KTa0.25Nb0.75O3/YLuO3 heterojunction grown on PrScO3(001); a dielectric-dependent hybrid + SOC (remark: the hole barrier from the first layer into the second missed its lab check); hole barrier from the first layer into the second: -0.026 eV
Cs6I5 (cesium iodide) in No. 12; HSE; calculated band gap: 0.58 eV